Calculated properties

rhombohedral beta-copper thiocyanate / r²SCAN / closest C–N contact distance 1.16 Å / closest C–S contact distance 1.66 Å / closest Cu–N contact distance 1.88 Å
ordered Cd0.875Zn0.125Te (F-43m), Cd self-interstitial (Cd(i)), in the growth that favours it most / r2SCAN+rVV10 with HSE06 band edges (remark: further charges may be stable) / energy of formation for net charge +2 with the electron chemical potential at the VBM -0.54 eV / energy of formation for net charge +1 with the electron chemical potential at the VBM 0.67 eV / energy of formation for net charge 0 with the electron chemical potential at the VBM 1.81 eV